Computed values

Crystal  Space group  System  Theory  Nearest-neighbour Ge–Te distance, charge state +4 [Å]  off-center displacement of Ge (charge state +4) [Å]  Nearest-neighbour Ge–Cd distance, charge state +2 [Å]  off-center displacement of Ge (charge state +2) [Å]  Nearest-neighbour Ge–Cd distance, charge state 0 [Å]  off-center displacement of Ge (charge state 0) [Å]
cubic ordered Mg$_{0.75}$Cd$_{0.25}$Te  P$\bar{4}$3m  substitutional germanium impurity at the tellurium site, atomically ordered alloy  HSE06  2.76  2.36  2.56  2.31  2.63  0.10